Calculated properties

compound, symmetry, case, theory, remark, result
PdSr₂, "Pnma, #62", "relaxed using the r2SCAN functional, b the shortest axis and c the longest", r2SCAN + Boltzmann transport with a constant relaxation time, this method missed its lab check on Hall coefficients for a constant mean free path, "ordinary Hall coefficient for B ∥ a and ω_cτ ≪ 1 at 295 K (R_H < 0 for electrons) -4.45 ×10⁻¹⁰ m³/C; 295 K ordinary Hall coeff. (low field, B along b, − for electrons, + for holes) -5.26 ×10⁻¹⁰ m³/C; low-field ordinary R_H (295 K, H ∥ c) -14.8 ×10⁻¹⁰ m³/C; low-field ordinary Hall constant at 295 K, averaged over field directions (positive if hole-like) -8.17 ×10⁻¹⁰ m³/C"
elementary step CH₂CH* + O* → C₂H₂* + OH* on Pt(111), -, -, harmonic transition-state theory on optB88-vdW//rev-vdW-DF2, the same calculation in rev-vdW-DF2 missed its lab check on barriers, "lg(k_f/s⁻¹) at 200 °C, site-normalised, unit coverages 1.3; lg(k_f/s⁻¹) at 300 °C, site-normalised, unit coverages 3.4; lg(k_f/s⁻¹) at 400 °C, site-normalised, unit coverages 4.9; log10 of the reverse reaction rate per site in s⁻¹ at unit coverages and 300 °C 3.5"
the gas-phase dissociation NEt2 → NEt + C2H5, -, parent molecule: diethylaminyl radical, CCSD(T)//ωB97X-D3(BJ), not checked against measurements, ΔE_diss(0 K) 3.13 eV
F added to a threefold-coordinated C atom (bonded to three Si) near the interface of SiO₂ with the polar surfaces of 4H-SiC (model 3), -, "distance from interface 2 0.9 Å, within 4H-SiC, (0001̄) C-face in contact with SiO₂", HISS, one site in one model; one charge is only metastable; a lower structure may be missing; a nearby site is lower; a lower state of another sort isn't counted; the same calculation in HSE06 missed its lab check, "E_t − E_v (0/-1), 4H-SiC 3.87 eV"